When HfSe (No. 194) is calculated with r²SCAN+rVV10, the density is 10.97 g/cm³, the energy above competing phases is 303 meV/atom, the cohesive energy is 5.77 eV/atom and the states at Fermi level is 0.06 per eV per atom.
We ran r2SCAN meta-GGA on Tl2MoSe4 (No. 121) and found that its density is 5.73 g/cm³, its energy above competing phases is 59 meV/atom and its cohesive energy is 3.32 eV/atom.
We ran r²SCAN+rVV10 on Fr5BiH2 (I4/mcm) and found that its density is 6.25 g/cm³ and its energy above competing phases is 21 meV/atom.
When Au2Al3Si5 (No. 35) is calculated with r2SCAN meta-GGA, the density is 5.19 g/cm³, the energy above competing phases is 447 meV/atom, the cohesive energy is 3.88 eV/atom and the states at Fermi level is 0.39 per eV per atom.
We ran r2SCAN meta-GGA on SrLaNbO5 (No. 33) (spin-unpolarized) and found that its density is 5.81 g/cm³ and its cohesive energy is 6.63 eV/atom.
We ran r²SCAN+U on Sr4NiO5 (No. 63) and found that its density is 5.12 g/cm³ and its energy above competing phases is 54 meV/atom.
When Ti(CO3)2 (No. 205) is calculated with r²SCAN+rVV10, the density is 2.66 g/cm³, the energy above competing phases is 38 meV/atom and the cohesive energy is 6.17 eV/atom.
When YFeInGaN4 (No. 160) is calculated with r2SCAN meta-GGA, the density is 5.95 g/cm³, the energy above competing phases is 163 meV/atom and the cohesive energy is 4.70 eV/atom.
We ran r2SCAN meta-GGA on CrSi3 (No. 69) and found that its density is 4.36 g/cm³, its energy above competing phases is 261 meV/atom, its cohesive energy is 4.31 eV/atom and its states at Fermi level is 0.22 per eV per atom.
We ran r2SCAN meta-GGA on Al3B2 (P-3m1) and found that its density is 2.91 g/cm³, its energy above competing phases is 28 meV/atom, its cohesive energy is 4.64 eV/atom and its states at Fermi level is 0.22 per eV per atom.
When CdMoTe2 (Cm) is calculated with r²SCAN+rVV10, the density is 6.03 g/cm³, the energy above competing phases is 90 meV/atom, the cohesive energy is 3.38 eV/atom and the states at Fermi level is 0.27 per eV per atom.
We ran r²SCAN+U on Cu2NiF8 (No. 4) and found that its density is 4.67 g/cm³ and its energy above competing phases is 21 meV/atom.
When FeIn4Si5 (No. 156) is calculated with r2SCAN meta-GGA, the density is 5.22 g/cm³, the cohesive energy is 3.79 eV/atom and the states at Fermi level is 0.30 per eV per atom.
We ran r2SCAN meta-GGA on ScWGe2 (No. 11) and found that its density is 9.20 g/cm³, its energy above competing phases is 267 meV/atom, its cohesive energy is 5.12 eV/atom and its states at Fermi level is 0.35 per eV per atom.
When Fe6H (No. 129) is calculated with r2SCAN meta-GGA, the density is 7.69 g/cm³, the energy above competing phases is 17 meV/atom, the cohesive energy is 4.32 eV/atom and the states at Fermi level is 0.58 per eV per atom.
When CaMgO2 (No. 227) is calculated with r2SCAN meta-GGA, the density is 3.48 g/cm³, the energy above competing phases is 93 meV/atom and the cohesive energy is 5.37 eV/atom.